According to r2SCAN, a K₂HOBr(100) slab (P2₁/m) (d_slab = 6.3 Å) has an E_vac − E_CBM of 0.7 eV.
At the PET-MAD-S 1.6 (machine-learned potential) level, a substitutional germanium impurity at the arsenic site (Ge_As) (site 2 of 2) in Ga₃As₂Sb (P31m) (on 1 of 12 sublattice sites) shows a substitution energy E_sub of 0.9 eV.
According to r²SCAN+SOC, Rh7Ga (Fm-3m) has an electronic DOS in a window of about ±0.4 eV centered on the Fermi energy of 0.990 states/eV per atom.
At the rev-vdW-DF2 level, Ti₃C₂Si (P6₃/mmc) shows an electronic DOS in a window of about ±0.4 eV centered on the Fermi energy of 0.311 states/eV per atom.